Calculated properties

At the r²SCAN level, Zr₃Pd₂Zn₉ (space group Immm) shows a plasma frequency of 2.97 eV, a rms Fermi velocity of 4.02 ×10⁵ m/s, a resistivity times mean free path of 24.1 ×10⁻¹⁶ Ω m², a lowest plasma frequency of 2.50 eV, a highest plasma frequency of 3.55 eV and a resistivity times mean free path along best axis of 18.1 ×10⁻¹⁶ Ω m².
At the r²SCAN level, Ni₁₂CuGa₃ (space group P4/mmm) shows a plasma frequency of 3.75 eV, a rms Fermi velocity of 3.08 ×10⁵ m/s, a resistivity times mean free path of 12.9 ×10⁻¹⁶ Ω m², a lowest plasma frequency of 3.28 eV, a highest plasma frequency of 3.97 eV and a resistivity times mean free path along best axis of 11.4 ×10⁻¹⁶ Ω m².
According to r²SCAN, BaFeIrP₂ (space group I4̄m2) has a plasma frequency of 2.30 eV, a rms Fermi velocity of 2.39 ×10⁵ m/s, a resistivity times mean free path of 24.4 ×10⁻¹⁶ Ω m², a lowest plasma frequency of 1.75 eV, a highest plasma frequency of 2.54 eV and a resistivity times mean free path along best axis of 20.6 ×10⁻¹⁶ Ω m².
According to r²SCAN+rVV10, Tl₅PaS₆ (space group C2/m) has a plasma frequency of 1.83 eV, a rms Fermi velocity of 2.39 ×10⁵ m/s, a resistivity times mean free path of 38.1 ×10⁻¹⁶ Ω m², a lowest plasma frequency of 1.32 eV, a highest plasma frequency of 2.30 eV and a resistivity times mean free path along best axis of 26.4 ×10⁻¹⁶ Ω m².
At the r²SCAN level, BaAuGa (space group P63/mmc) shows a plasma frequency of 3.90 eV, a rms Fermi velocity of 5.92 ×10⁵ m/s, a resistivity times mean free path of 21.9 ×10⁻¹⁶ Ω m², a lowest plasma frequency of 2.03 eV, a highest plasma frequency of 4.55 eV and a resistivity times mean free path along best axis of 16.9 ×10⁻¹⁶ Ω m².
At the r²SCAN level, YAg₆Sn₆ (space group Immm) shows a plasma frequency of 4.57 eV, a rms Fermi velocity of 7.80 ×10⁵ m/s, a resistivity times mean free path of 19.4 ×10⁻¹⁶ Ω m², a lowest plasma frequency of 3.79 eV, a highest plasma frequency of 5.12 eV and a resistivity times mean free path along best axis of 15.6 ×10⁻¹⁶ Ω m².
At the r²SCAN level, full-Heusler TiMnRh₂ shows a plasma frequency of 3.20 eV, a rms Fermi velocity of 4.36 ×10⁵ m/s, a resistivity times mean free path of 22.7 ×10⁻¹⁶ Ω m² and a spin polarisation of current of 43 %.
According to r²SCAN, TaNb3Zn8 (space group P3m1) has a plasma frequency of 2.37 eV, a rms Fermi velocity of 2.80 ×10⁵ m/s, a resistivity times mean free path of 31.8 ×10⁻¹⁶ Ω m², a lowest plasma frequency of 2.23 eV, a highest plasma frequency of 2.63 eV and a resistivity times mean free path along best axis of 29.9 ×10⁻¹⁶ Ω m².